Within DFT (r2SCAN), the (061) surface of WGaB [Cmcm] is found to have a WF of 4.55 eV. Within DFT (r2SCAN), the (103) surface of La2Pd5Si2 [P4/mmm] is found to have a WF of 3.49 eV. Within DFT (r2SCAN), the (101) surface of Sc4O5 [I4/m] is found to have a WF of 2.93 eV. The (0001) surface of Ti2CSe2 [P-3m1] was studied in DFT (r2SCAN), where its WF equals 5.70 eV. Within DFT (r2SCAN), the (10-11) surface of Zr2W3Re [R-3m] is found to have a WF of 2.96 eV. The (103) surface of NbPd2 [I4/mmm] was studied in DFT (r2SCAN), where its WF equals 4.57 eV. The (201) surface of orthorhombic TiNiSi (treated as non-magnetic) was studied in DFT (r2SCAN), where its WF equals 4.18 eV. The (103) surface of LaCo2B2 [I4/mmm] (no spin) was studied in r²SCAN+rVV10, where its WF equals 3.62 eV. Within DFT (r2SCAN), the (010) surface of NiRuP6 [C2/m] (treated as non-magnetic) is found to have a WF of 4.97 eV. Within DFT (r2SCAN), the (100) surface of Mo2N [I4_1/amd] is found to have a WF of 3.96 eV. In experiments on Mo2N (phase not stated), the work function is 5.33 eV. The (10-10) surface of Ta2GeC [P6_3/mmc] was studied in DFT (r2SCAN), where its WF equals 4.03 eV. The (10-10) surface of Sc2Hf3B2C4 [P63/mmc] was studied in DFT (r2SCAN), where its WF equals 3.49 eV. The (010) surface of HfSb2 [Cmcm] was studied in r²SCAN+rVV10, where its WF equals 4.75 eV. Within DFT (r2SCAN), the (0001) surface of ThHf2ZrN4 [R-3m] is found to have a WF of 3.23 eV. The (131) surface of VNiB3 [Cmcm] was studied in DFT (r2SCAN), where its WF equals 4.85 eV. The (100) surface of SrCuGa [P2_13] was studied in DFT (r2SCAN), where its WF equals 3.01 eV. Within DFT (r2SCAN), the (001) surface of LiZr2Ta2C3O2 [P2/m] is found to have a WF of 1.20 eV. The (10-12) surface of La5Bi3 [P63/mcm] was studied in r²SCAN+rVV10, where its WF equals 3.04 eV. Within DFT (r2SCAN), the (0001) surface of Ti6In2Al2N3 [R-3m] is found to have a WF of 3.85 eV. The (111) surface of La2Tm3Ru2 [C2/c] was studied in DFT-PBEsol, where its WF equals 2.81 eV. Within DFT (r2SCAN), the (111) surface of B2 YPd is found to have a WF of 3.12 eV. Within DFT (r2SCAN), the (110) surface of AcRhSi3 [I4mm] is found to have a WF of 3.75 eV. The (100) surface of ScZrCo2Si2 [P2_1/m] was studied in DFT (r2SCAN), where its WF equals 2.74 eV. The (111) surface of ZrNi4Ge2 [P4_2/mnm] (treated as non-magnetic) was studied in DFT (LDA), where its WF equals 4.56 eV.